According to r²SCAN on r²SCAN+rVV10 geometries, an antipolar o-ZrO<sub>2</sub> (201) film (Pbca, freestanding, 7 cation layers thick) (clean slab, indexed to a 10.1 × 5.3 × 5.1 Å bulk cell) (remark: not checked against measurements) has a surface formation energy (mean of both faces) of 1.51 J/m^2, an E<sub>rel</sub> (reference: bulk monoclinic P21/c) of 547.6 meV per cation, a relative energy of the parent bulk polymorph, referenced to bulk monoclinic P21/c of 39.8 meV per cation and an absolute value of the vacuum-level discontinuity across the film of 0.00 eV.